Simulation summary

Calculations on the reaction Cu(NH3)* + Cl* → Cu vacancy + CuCl(NH3)(g) at a top Cu atom (originally bonded to 3 Cl) on (110) CuCl surface (1.60 nm² cell) with RPBE//r²SCAN+rVV10 (remark: not checked against measurements; the whole slab distorted, so it may not be the real surface) yield an E$_{des}$ of the etch product of 0.41 eV. Calculations on the $\mathrm{Mg_{Ga}}$-$\mathrm{V_{As}}$ associate in zinc-blende gallium arsenide (charge +1, spin 1/2, about C3v symmetry, nucleus: Mg with 3 As at 2.55 to 2.56 Å, part of the defect, 4.09 Å from the atom with the most spin) with HSE06 hybrid DFT (remark: this charge is never the stable one; not fully relaxed; the isotropic part lacks core polarization) yield a ²⁵Mg Fermi contact term a$_{iso}$ of -5.04 MHz and an axial component b of the ²⁵Mg hyperfine tensor (A$_∥$ = A$_{iso}$ + 2b) of -1.24 MHz. With r²SCAN+rVV10, we obtain for In-doped layered hexagonal Zn$_{0.67}$Mg$_{0.33}$O with charge-compensating cation vacancies (In on 4.17%, vacancies on 2.08% of cation sites), layers held flat (stress-free, one quasi-random Zn29Mg16In2O48 cell) (remark: not checked against measurements) a relative energy (wurtzite phase = 0) of 15.7 meV per formula unit. Calculations on IrCl(CO)3 adsorbed on Al/Ir-terminated IrAl(110) precovered with 5.9 CH3 per nm² (1.02 nm² cell) with RPBE//rev-vdW-DF2 (remark: the same calculation in rev-vdW-DF2 missed its lab check on clean surfaces) yield an adsorption energy E$_{ads}$ (negative = bound) of -0.28 eV. Calculations on TiF$_4$ on the Al-terminated (110) surface of Al$_3$Ti precovered with 15.0 F/nm² (1.4 nm² cell) with rev-vdW-DF2 (remark: the surface itself rearranges; an adsorbed state may be short-lived; the layer has a lower arrangement that the search missed; may include a further rebuilding of the surface) yield a total net Bader charge summed over the adsorbate atoms of -0.02 e, a ΔΦ$_{ads}$ of 0.19 eV and a highest harmonic wavenumber of the adsorbate of 766 1/cm. Calculations on the reaction HfCp2NCl* → HfCp2N* + Cl* on Hf/N-terminated HfN(100) with r²SCAN+rVV10//rev-vdW-DF2 (remark: this method puts whole depositions too far uphill; an adsorbate's ring lies on the surface, and has nearly left its metal) yield a reaction energy with each species adsorbed separately of -0.73 eV. With r²SCAN+rVV10, we obtain for the etch step (*Si)2(*SiH)Si• + Br2(g) → (*Si)2(*SiH)SiBr + Br(g) (the dangling bond taking Br from Br2) on (100) silicon with a 2×1 dimer reconstruction and every dimer atom singly H-terminated (1.18 nm² cell) (remark: not checked against measurements; without the halogen atom's spin-orbit coupling) an E(separated products) − E(separated reactants) of -1.47 eV and a reaction energy from separated reactants to adsorbed products of -2.04 eV. With RPBE//rev-vdW-DF2, we obtain for the reaction Si2H6* + F* → SiH3SiH2* + HF* on Mo(110) precovered with 7.1 F per nm² (1.12 nm² cell) (remark: the layer rearranges into a higher form than its reference, and a lower one may exist; an adsorbate has partly split; an adsorbed state may be short-lived; it may split as it lands; the barrier may be far too high, as the path may not begin at the reactant's lowest pose) an E$_{act}$ vs. separately adsorbed reactants of 2.47 eV. Calculations on the band of the bend of OH bonded to In and Zn (the lower in wavenumber of 2 such; one mode per cell) at the reacting site after the step O-H* + O-AlMe2* → (O)2AlMe* + CH4 (earlier: AlMe3 monomer binds at O-H and loses Me as CH4) on InGaZnO$_4$ (amorphous, surface OH: 6.9 nm⁻²) (1.2 nm² cell) with DFT (PBEsol) (remark: not checked against measurements; one small patch, and a learned potential made the glass; another conformer than in r2SCAN+rVV10; the product may have lower forms; less sure, as it couples to atoms that were held) yield an absolute IR intensity A per cell (E-field perpendicular to the surface) of 15 km/mol. Calculations on Ca on Al's site next to Ca on Al's site in alpha-Al2O3 [R-3c] (charge -1, spin 1/2, about C1 symmetry, nucleus: Ca with 6 O at 2.08 to 2.34 Å, part of the defect, 2.12 Å from the atom with the most spin) with PBEsol on HSE06 geometries (remark: the isotropic part lacks core polarization) yield an isotropic hyperfine coupling constant a$_{iso}$ of ⁴³Ca of -6.27 MHz and an anisotropic ⁴³Ca hyperfine constant b (A∥ = a + 2b) of -4.58 MHz. Calculations on the point defect $\mathrm{Mn_{Ga}}$ in wurtzite gallium nitride [P6$_3$mc] (neutral, 4 unpaired electrons) with PBEsol (partly with r²SCAN force constants) + T-matrix (remark: not checked against measurements; leaves out scattering by the defect's spin or reorientation; from a small supercell, whose images affect the defect strongly; sensitive to a small gap between the defect's levels) yield a lowest phonon scattering resonance frequency (sharp or broad) from phase-shift analysis of 3.7 THz. Calculations on the $\mathrm{O_{N}}$-$\mathrm{V_{N}}$ associate in β-silicon nitride (on the N site with 3 Si neighbours at a mean 1.73 Å and the N site with 3 Si neighbours at a mean 1.74 Å, net spin 0 μB at charge +2 and 1 μB at charge +1, in a metastable form at charge +2) with HISS (remark: one charge is never the lowest (negative U); the pair isn't bound at some charges; such barriers missed their lab check, and real ones can be far lower) yield a Marcus barrier for conduction-band electron capture by the +2 charge state of 0.90 eV, a classical barrier to hole trapping by the defect in charge state +1, from configuration-coordinate curves of 0.20 eV and a nonradiative hole capture barrier in the Marcus approximation, charge state +1 before capture of 0.04 eV.